crystal & space group & system & method & remark & result \\
\hline
MgZnO2(100) & Pmn21 & 8.3 Å thick & GGA-PBE & - & valence band maximum below the vacuum level 5.74 eV \\
W3Mo4(001) & C2/m & 10.5 Å thick & GGA-PBE & - & calculated band gap 0.00 eV \\
MgV2O6(010) & C2/m & 6.9 Å thick & BLYP & - & valence band maximum below the vacuum level 7.26 eV \\
TiSnS2Se2 & P3m1 & - & B3LYP & - & calculated maximum gap around the Fermi energy 1.314 eV; calculated electronic gap between occupied and empty levels 1.314 eV \\
BC2N & P2221 & neutral N vacancy (VN), -0.8% biaxial strain in the (010) plane, 64-atom supercell & GGA-PBE & - & total spin magnetic moment of the cell 0.999 μ_B; largest atomic spin magnetic moment 0.246 μ_B \\
RuNiGe4 & R-3m & - & GGA-PBE & - & electronic DOS in a window of about ±0.2 eV centered on the Fermi energy 0.479 states/eV per atom \\
In2GaAlS6 & R3 & neutral S vacancy (VS) (site 2 of 2), 30-atom supercell, referenced to the pure elements & GGA-PBE & doubtful: it includes the strain energy of another functional's geometry & formation enthalpy 1.58 eV \\
TaFeP & Pnma & (001) surface, 6.9 Å film & GGA-PBEsol & doubtful & work function φ 4.34 eV \\
CdSb(010) & Pbca & 12.2 Å thick & LDA & - & valence band maximum below the vacuum level 4.61 eV \\
GeSe & - & sheet & HSE06 & - & electron affinity 3.18 eV \\
GaAs & I-4m2 & neutral Ga antisite on the As site (GaAs), -2% biaxial strain in the (001) plane, 32-atom supercell & GGA-PBE & doubtful: the moment doesn't fit the electron count, so bands are partly filled on this k-mesh & total spin magnetic moment of the cell 0.887 μ_B; largest atomic spin magnetic moment 0.088 μ_B \\
C & - & F substituting for C in a sheet, 1 in 32 & GGA-PBEsol & - & work function φ 4.87 eV \\